First-principles data

rev-vdW-DF2 run on HCO adsorbed on Si-terminated MnP-type RhSi(011) (axes b < a < c) (remark: this method missed its lab check) finished: formation energy (against CH4(g), H2O(g) and H2(g)) = 1.40 eV